DFT results

[G0W0+BSE] hexagonal AlNaAsH (space group P6₃mc), uniaxially strained by +1% along [112̄0]: refractive index at 589 nm including excitonic effects = 2.811
[HSE06 hybrid DFT] chalcopyrite copper gallium disulfide, biaxial ε_∥ = +1.5%, (001) plane (remark: doubtful: two programs disagree under PBEsol): longest S bond length in the first coordination shell = 2.342 Å
[r2SCAN meta-GGA] Mg4SSe3 (space group R3m): volume = 25.4 Å3/atom
[PBEsol+DMFT] cubic V₂BaKO₆ (space group Fm3̄m): largest long-lived d-shell local moment in the paramagnetic state = 0.177 μB, instantaneous d-shell moment (maximum over sites) = 1.513 μB, quasiparticle mass enhancement 1/Z = 1.332
[DFT (PBEsol)] CeNi2B2C (space group I4/mmm): lowest optical-branch frequency at the BZ center (negative for an imaginary mode) = 138.4 cm^-1
[PBEsol+SOC] tetragonal FeMn₂Si (space group P4/mmm), at the lattice parameters of Mn₂FeZn: D(E) averaged from about 0.2 eV below to about 0.2 eV above E_F = 1.051 states/eV per atom, maximum site-projected spin moment = 2.081 μB, largest magnitude of the atomic orbital moment μ_L = 0.043 μB
[PET-MAD-S 1.6 (machine-learned potential)] Nb3Rh (space group Pm-3n), -0.75% biaxial strain in the (001) plane: E_strain = 1.994 meV/atom, average in-plane stress (tensile positive) = -2.663 GPa
[PET-OMAD-S (machine-learned potential)] tetragonal Ca₂MgNBi (space group P4/mmm): volume = 20.8 Å3/atom
[DFT (PBEsol)] RbGeP (space group R3m): CBM effective mass = 0.33 m_e
[r2SCAN meta-GGA] orthorhombic Ni₆ZnTi (space group Cmmm), at the lattice parameters of ZrTiNi₆ (remark: without LO-TO splitting): highest optical phonon frequency at Γ = 234 cm^-1
[PET-MAD-S 1.6 (machine-learned potential)] CsZnBiF6 (space group P312): volume = 20.9 Å3/atom
[PBE0] Li2SrCaSb2 (space group P-3m1): calculated minimum vertical band gap = 2.340 eV
[Hartree-Fock+SOC] tetragonal Ga₃Os (space group P4₂/mnm), biaxial ε_∥ = +1.2%, (001) plane: calculated VBM–CBM gap = 5.62 eV
[TPSS] tetragonal CdPt₅ (space group P4/mmm) (remark: doubtful: it includes the strain energy of another functional's geometry): ΔE_f = -0.10 eV/atom
[DFT (PBEsol)] M'-LuTaO4 (space group P2/c): G_VRH = 70.92 GPa, aggregate Young's modulus Y (VRH) = 183.4 GPa, highest phonon frequency at q = 0 for the cell used in the calculation = 806.8 cm^-1, Poisson's ratio (Hill) = 0.293, speed of sound (longitudinal, polycrystalline) = 4.961 km s⁻¹, S-wave velocity of the polycrystalline material = 2.683 km s⁻¹
[PET-OMat-S (machine-learned potential)] orthorhombic Cu₂SiS₃ (space group Cmc2₁), biaxial ε_∥ = +2.25%, (010) plane: E_strain = 7.759 meV/atom, average in-plane stress (tensile positive) = 3.060 GPa
[PET-OMat-S (machine-learned potential)] MgNa2SnSSe3 (space group Cm), on the lattice of MgAg2SnSSe3: lowest optical-branch frequency at the BZ center (negative for an imaginary mode) = 44.19 cm^-1
[HSE06+D3(BJ)] rhombohedral BaS₂O₆ (space group R3): calculated VBM–CBM gap = 6.90 eV
[r2SCAN+D3(BJ)-ATM] Mg2Hg2ZnS5 (space group Cm) (remark: doubtful: it includes the strain energy of another functional's geometry): ΔE_f = -0.98 eV/atom
[DFT (PBEsol)] CsCoS2 (space group Immm), -3.6% uniaxial strain along [001]: D(E) averaged from about 0.2 eV below to about 0.2 eV above E_F = 0.706 states/eV per atom, spin polarization around the Fermi energy = -36.45 %, maximum site-projected spin moment = 0.471 μB, E_strain = 2.636 meV/atom, uniaxial normal stress (compression negative) = -0.857 GPa
[PET-MAD-S 1.6 (machine-learned potential)] ZnAlPS (space group R3m), -1% biaxial strain in the (10-10) plane: volume = 19.8 Å3/atom
[DFT (PBEsol)] tetragonal BaFCl (space group P4/nmm): lowest optical-branch frequency at the BZ center (negative for an imaginary mode) = 80.26 cm^-1
[r2SCAN meta-GGA] tetragonal Be₄PbSSe₄ (space group I4̄m2): lowest optical-branch frequency at the BZ center (negative for an imaginary mode) = 10.26 cm^-1
[r2SCAN meta-GGA] monoclinic CaP₄ (space group P2₁/c): harmonic mean of the directional hole effective masses = 0.571 m_e